{"compound": "LaSeO3F", "space_group": "P21/m, No. 11", "system": "(010) surface, d_slab = 7.4 Å", "method": "r2SCAN meta-GGA", "remark": "doubtful: the cells may differ in a second way, such as a distortion that only some of them made, so their differences needn't come from the stated change", "ionization potential [eV]": 6.79}
{"compound": "AlInAsSb", "space_group": "Pmn21, No. 31", "system": "(100) surface, d_slab = 15.1 Å", "method": "DFT-LDA", "ionization potential [eV]": 5.08}
{"compound": "ramsdellite TiO2", "space_group": "Pnma, No. 62", "system": "(100) surface, d_slab = 14.1 Å", "method": "r2SCAN meta-GGA", "ionization potential [eV]": 8.34, "expt.": "TiO2 (phase not stated): ionisation energy 7.3 eV"}
{"compound": "Li2Ba2ZrS5", "space_group": "C2/m", "system": "(010) surface, 8.0 Å film", "method": "r2SCAN+rVV10", "ionization potential [eV]": 4.96}
{"compound": "ordered LaAs0.5Sb0.5", "space_group": "P4/mmm, No. 123", "system": "(110) surface, d_slab = 12.6 Å", "method": "TASK", "ionization potential [eV]": 3.69}
{"compound": "Na4AgI5", "space_group": "R-3m", "system": "(11-20) surface, 8.9 Å film", "method": "HSE12", "ionization potential [eV]": 6.31}
{"compound": "alpha-cristobalite BeF2", "space_group": "P41212, No. 92", "system": "(001) surface, d_slab = 5.0 Å", "method": "DFT-LDA", "ionization potential [eV]": 9.63}
{"compound": "In3Ga3SeTe5", "space_group": "Cm", "system": "sheet, 1 layer", "method": "mBEEF", "remark": "doubtful", "ionization potential [eV]": 5.48}
{"compound": "cesium yttrium manganese bromide CsYMnBr6", "space_group": "P312, No. 149", "system": "(11-20) surface, d_slab = 7.0 Å", "method": "r2SCAN+rVV10", "ionization potential [eV]": 7.04}
{"compound": "ordered Cd0.8Zn0.2S", "system": "slab model of the (010) surface, ~10 Å thick ({110} of the parent cubic lattice)", "method": "DFT-LDA", "ionization potential [eV]": 6.14}
{"compound": "AlB3As4", "space_group": "R3m, No. 160", "system": "(11-20) surface, d_slab = 8.7 Å", "method": "DFT (PBEsol)", "ionization potential [eV]": 4.95}
{"compound": "Pt2S3Se", "space_group": "Cm", "system": "sheet, 1 layer", "method": "optB88-vdW", "remark": "doubtful", "ionization potential [eV]": 6.46}
{"compound": "lead cadmium zinc selenide PbCdZn2Se4", "space_group": "I-4, No. 82", "system": "(100) surface, d_slab = 15.3 Å", "method": "HISS", "ionization potential [eV]": 5.89}
{"compound": "Bi2Sb4SeTe8", "system": "2D sheet", "method": "SG4", "remark": "doubtful", "ionization potential [eV]": 4.96}
{"compound": "TaTe4I", "space_group": "P-1, No. 2", "system": "2D sheet, 2-layer slab", "method": "r2SCAN+D3(BJ)", "ionization potential [eV]": 5.25}
{"compound": "Na2ThF6", "space_group": "P321", "system": "(10-10) surface, 15.6 Å film", "method": "DFT (PBEsol)", "ionization potential [eV]": 7.85}
{"compound": "InSbSe3", "space_group": "P3m1, No. 156", "system": "2D sheet, 2-layer slab", "method": "HSE06+D3", "remark": "doubtful", "ionization potential [eV]": 5.11}
{"compound": "MoWS2Se2", "space_group": "P2/m, No. 10", "system": "2D sheet, 3-layer slab", "method": "rVV10", "remark": "doubtful", "ionization potential [eV]": 5.47}
{"compound": "Cs2CaCdI6", "system": "(10-10) film, about 7 Å thick, with Cl for the outermost I", "method": "rev-vdW-DF2", "ionization potential [eV]": 5.49}
{"compound": "orthorhombic CsO4I", "space_group": "Pnma", "system": "(001) surface, 21.6 Å film", "method": "DFT (PBEsol)", "ionization potential [eV]": 7.31}
{"compound": "Mo2SSe2Te", "system": "2D sheet", "method": "DFT (PBEsol)", "remark": "doubtful", "ionization potential [eV]": 5.38}
{"compound": "ordered Sc0.6Ga0.4N", "space_group": "Immm, No. 71", "system": "(010) surface, d_slab = 8.9 Å", "method": "HISS", "ionization potential [eV]": 4.89}
{"compound": "HgCdOSe", "space_group": "Pca21, No. 29", "system": "(100) surface, d_slab = 13.4 Å", "method": "HSE06 hybrid DFT", "ionization potential [eV]": 5.86}
{"compound": "Mg2Zn3S2Te3", "space_group": "R3m", "system": "(11-20) surface, 8.4 Å film", "method": "DFT (PBEsol)", "ionization potential [eV]": 5.60}